Computed values

When the reaction SnI2* + F* + SiI4(g) → SnI3* + SiFI3(g) at a top Sn atom (originally bonded to 6 F) on (001) facet of SnF<sub>4</sub> (1.65 nm² cell) is calculated with RPBE//r2SCAN+rVV10 (remark: not checked against measurements; a state may be metastable), the ΔE of ligand uptake is -0.97 eV.
When the reaction Zn(OiPr)* + F* + iPrOH(g) → Zn(OiPr)2* + HF(g) at a top Zn atom (originally bonded to 5 F) on (110) facet of ZnF<sub>2</sub> (1.65 nm² cell) is calculated with r2SCAN+rVV10 (remark: not checked against measurements; a state may be metastable), the ΔE of ligand uptake is 0.55 eV.
When the reaction Ga* + Cl* + Hdmae(g) → Ga(dmae)* + HCl(g) (dmae = 2-dimethylaminoethoxide) at a top Ga atom (originally bonded to 3 N and 2 Cl) on 3/4-ML Cl-covered GaN(0001) (ML = one Cl per top Ga) (1.05 nm² cell) is calculated with RPBE//r2SCAN+rVV10 (remark: not checked against measurements; the polar slab has an unscreened field), the ΔE of ligand uptake is 0.81 eV.
We ran HSE06-D3(BJ)//r2SCAN+rVV10 on the reaction Al(CH3COO)* + F* + CH3COOH(g) → Al(CH3COO)2* + HF(g) at a top Al atom (originally bonded to 3 F and 3 O) on surface-fluorinated α-Al<sub>2</sub>O<sub>3</sub>(0001), 10.2 F nm⁻² (in a rebuilt form of the surface, 1.37 nm² cell) (remark: not checked against measurements; the surface has many rebuilt forms, and lower ones may exist) and found that its ΔE of ligand uptake is -0.61 eV.
When the reaction Zr(NMe2)2* + F* + Ga(NMe2)3(g) → Zr(NMe2)3* + GaF(NMe2)2(g) at a top Zr atom (originally bonded to 6 F; already out on the surface, 6.4 Å from its lattice site) on fluorinated m-ZrO<sub>2</sub>(-111), F areal density 18.0 × 10¹⁴ cm⁻² (in a rebuilt form of the surface, 1.33 nm² cell) is calculated with r2SCAN+rVV10 (remark: not checked against measurements; includes a rearrangement of the surface; the last uptake includes an O atom's return to its site; the surface has many rebuilt forms, and lower ones may exist; the surface is metastable, as it has a lower form), the ΔE of ligand uptake is 0.79 eV.
We ran RPBE//r2SCAN+rVV10 on the reaction Ga(hfac)* + Hhfac(g) → Ga(hfac)2* + H* (on O) at a top Ga atom (originally bonded to 3 O) on bare β-Ga2O3(010) (1.37 nm² cell) (remark: not checked against measurements; a state may be metastable; crowded by its periodic images; the surface is metastable, as it has a lower form) and found that its ΔE of ligand uptake is -1.19 eV.
We ran r2SCAN+rVV10 on the reaction Mn(OH)* + Cl* + H2O(g) → Mn(OH)2* + HCl(g) at a top Mn atom (originally bonded to 5 Cl) on (10-14) facet of MnCl<sub>2</sub> (1.58 nm² cell) (remark: not checked against measurements) and found that its ΔE of ligand uptake is 0.49 eV.
When the reaction YI2* + F* + HI(g) → YI3* + HF(g) at a top Y atom (originally bonded to 3 O and 3 F) on surface-fluorinated bixbyite Y<sub>2</sub>O<sub>3</sub>(111) (F coverage: 3.1 atoms/nm²) (1.94 nm² cell) is calculated with HSE06-D3(BJ)//r2SCAN+rVV10 (remark: not checked against measurements; a state may be metastable), the ΔE of ligand uptake is 0.01 eV.
We ran r2SCAN+rVV10 on the reaction Fe(CH3)2* + F* + Al(CH3)3(g) → Fe(CH3)3* + AlF(CH3)2(g) at a top Fe atom (originally bonded to 5 F) on FeF<sub>3</sub>(01-12) at its fivefold site (1.33 nm² cell) (remark: not checked against measurements; a state may be metastable; its electronic state is in doubt) and found that its ΔE of ligand uptake is -0.06 eV.
We ran RPBE//r2SCAN+rVV10 on the reaction La(dmae)* + Cl* + Hdmae(g) → La(dmae)2* + HCl(g) (dmae = 2-dimethylaminoethoxide) at a top La atom (originally bonded to 8 Cl) on (10-10) facet of LaCl<sub>3</sub> (1.96 nm² cell) (remark: not checked against measurements) and found that its ΔE of ligand uptake is 0.73 eV.
When the reaction Ga(C2H5)* + F* + Zn(C2H5)2(g) → Ga(C2H5)2* + ZnF(C2H5)(g) at the added Ga atom (originally bonded to 6 F) on GaF<sub>3</sub>(01-12) slab with one more GaF<sub>3</sub> unit (2.01 nm² cell) is calculated with HSE06-D3(BJ)//r2SCAN+rVV10 (remark: not checked against measurements), the ΔE of ligand uptake is -0.21 eV.
When the reaction Mg* + Cl* + CH3COOH(g) → Mg(CH3COO)* + HCl(g) at a top Mg atom (originally bonded to 5 Cl) on MgCl2(10-14) (1.56 nm² cell) is calculated with rev-vdW-DF2//r2SCAN+rVV10 (remark: not checked against measurements), the ΔE of ligand uptake is -0.19 eV.